First-principles data

We ran DFT-r2SCAN on Mg1 Na2 Se4 Sn1 [I-4] and found that its orientationally averaged effective hole mass (harmonic average) is 0.650 m_e.
We ran DFT-PBEsol on Mg3N2 [P-3m1] (-1.5% biaxial strain in the (11-20) plane) and found that its orientationally averaged effective hole mass (harmonic average) is 0.412 m_e, its energy relative to the unstrained structure is 3.594 meV atom⁻¹ and its average in-plane normal stress (+ tensile, − compressive) is -3.076 GPa.
When Al2 In2 Li4 S5 Se3 [P1] (+1% biaxial strain parallel to (100), zero out-of-plane strain) is calculated with DFT-PBEsol (remark: doubtful), the orientationally averaged effective hole mass (harmonic average) is 0.632 m_e.
We ran DFT (LDA) on C1 Ga4 O4 [Cmc2_1] (remark: doubtful) and found that its orientationally averaged effective hole mass (harmonic average) is 2.693 m_e.
When CdGa2AsPO7 [R3] is calculated with TM (remark: doubtful), the orientationally averaged effective hole mass (harmonic average) is 6.257 m_e.
We ran DFT-r2SCAN on AgScSe2 [Ama2] and found that its orientationally averaged effective hole mass (harmonic average) is 0.730 m_e.
When Ca1 N1 O2 Ta1 [P4mm] is calculated with TASK (remark: doubtful), the orientationally averaged effective hole mass (harmonic average) is 0.723 m_e.
We ran DFT-PBEsol on strontium dioxide (SrO2) [Pnma] (remark: doubtful: the result may have an error that comes from the set-up or the analysis) and found that its orientationally averaged effective hole mass (harmonic average) is 1.944 m_e.
We ran DFT-r2SCAN on Mg3MoN4 [Pmn21] (+1.5% biaxial strain in the (010) plane, other dimensions held) (remark: doubtful) and found that its orientationally averaged effective hole mass (harmonic average) is 1.749 m_e.
When C7H7ClN2S [P-1] (under 2 GPa pressure) is calculated with r2SCAN+D4 (remark: doubtful), the orientationally averaged effective hole mass (harmonic average) is 2.574 m_e.
When ZnCdTe2 [P-4m2] (+1.5% uniaxial strain along [110]) is calculated with DFT-PBEsol, the orientationally averaged effective hole mass (harmonic average) is 0.161 m_e, the energy relative to the unstrained structure is 0.656 meV atom⁻¹ and the longitudinal stress in uniaxial tension (+) or compression (−) is 0.495 GPa.
We ran DFT-PBEsol on Au1 Br4 Cl2 Cs2 Cu1 [I4/mmm] (-3% strain applied along the [100] axis) (remark: doubtful) and found that its orientationally averaged effective hole mass (harmonic average) is 0.296 m_e.
When Be1 Mg1 Te4 Zn2 [P3m1] is calculated with HLE17, the orientationally averaged effective hole mass (harmonic average) is 0.437 m_e.
When Ag3CuS2 [I41/a] (+0.8% biaxial strain in the (001) plane) is calculated with mTASK (remark: doubtful), the orientationally averaged effective hole mass (harmonic average) is 1.135 m_e.
We ran DFT-PBEsol on Mg4 O8 Ti1 Zr1 [P-1] and found that its orientationally averaged effective hole mass (harmonic average) is 0.899 m_e.
When HfTiO4 [P-4m2] (on the lattice of HfSnO4) is calculated with MS2, the orientationally averaged effective hole mass (harmonic average) is 1.530 m_e.